## polar orthorhombic (Pca21) ZrO2 with Ba on 9.38% of the cation sites and compensating vacancies on 4.69% of the O sites, fully relaxed, one Zr29Ba3O61 SQS, uniform shift-across (SA) switching path through Pbcm, O passing through the cation planes
GGA-PBEsol results
remark: the same calculation in r2SCAN+rVV10 missed its lab check; the polar phase is strongly distorted; includes an atom's hop to another site; real films switch at far lower fields
intrinsic coercive field from the path's steepest slope (forward): 21.1 MV/cm
intrinsic coercive field from the path's steepest slope (backward): 13.3 MV/cm

## polar orthorhombic (Pca21) ZrO2 with Cr on 12.5% of the cation sites and compensating vacancies on 3.12% of the O sites, stress-free, one quasi-random Zr28Cr4O62 cell, uniform polarization reversal through the tetragonal structure
GGA-PBEsol results
remark: the same calculation in r2SCAN+rVV10 missed its lab check; the tetragonal structure is distorted; real films switch at far lower fields
intrinsic coercive field from the path's steepest slope (forward): 30.3 MV/cm
intrinsic coercive field from the path's steepest slope (backward): 26.6 MV/cm

## wurtzite Al0.67Sc0.33N with substitutional Be (8.33% of cations) and substitutional O (8.33% of anions), stress-free, single Al28Sc16Be4N44O4 special quasirandom structure, collective polarization reversal through the hexagonal-BN-like intermediate
r²SCAN+rVV10 results
remark: this method missed its lab check; real films switch at far lower fields
intrinsic coercive field from the path's steepest slope (forward): 11.5 MV/cm
intrinsic coercive field from the path's steepest slope (backward): 12.4 MV/cm

## polar orthorhombic (Pca21) Hf0.5Zr0.5O2 with Cd on 3.12% of the cation sites and compensating vacancies on 1.56% of the O sites, fully relaxed, one Zr16Hf15CdO63 SQS, uniform shift-across (SA) switching path through Pbcm, O passing through the cation planes
r²SCAN+rVV10 results
remark: this method missed its lab check; real films switch at far lower fields
intrinsic coercive field from the path's steepest slope (forward): 16.1 MV/cm
intrinsic coercive field from the path's steepest slope (backward): 16.1 MV/cm

## polar orthorhombic (Pca21) HfO2 with Ti on 6.25% of the cation sites, (001) film at -1% biaxial strain, one quasi-random Hf30Ti2O64 cell, uniform polarization reversal through the tetragonal structure
DFT-LDA results
remark: the same calculation in r2SCAN+rVV10 missed its lab check; real films switch at far lower fields
intrinsic coercive field from the path's steepest slope (forward): 19.0 MV/cm
intrinsic coercive field from the path's steepest slope (backward): 19.4 MV/cm

## oxygen-deficient ferroelectric o-phase HfO2 (Pca2_1), uncompensated, O-site vacancy fraction 1.56%, (001) film at -2% biaxial strain, Hf32O63 cell, uniform polarization reversal with the polar and spacer layers swapping roles
GGA-PBEsol results
remark: the same calculation in r2SCAN+rVV10 missed its lab check; real films switch at far lower fields
intrinsic coercive field from the path's steepest slope (forward): 19.8 MV/cm
intrinsic coercive field from the path's steepest slope (backward): 17.6 MV/cm

## wurtzite Al0.83Sc0.17N containing 12.5 at.% lutetium relative to total cations, stress-free, single Al34Sc8Lu6N48 special quasirandom structure, collective polarization reversal through the hexagonal-BN-like intermediate
r²SCAN results
remark: the same calculation in r2SCAN+rVV10 missed its lab check; real films switch at far lower fields
intrinsic coercive field from the path's steepest slope (forward): 17.5 MV/cm
intrinsic coercive field from the path's steepest slope (backward): 18.8 MV/cm

## polar orthorhombic (Pca21) HfO2, (101) film at -3% biaxial strain, uniform polarization reversal with oxygen crossing the cation planes, through Pbcm
r²SCAN results
remark: the same calculation in r2SCAN+rVV10 missed its lab check; real films switch at far lower fields
intrinsic coercive field from the path's steepest slope (forward): 15.7 MV/cm
intrinsic coercive field from the path's steepest slope (backward): 15.7 MV/cm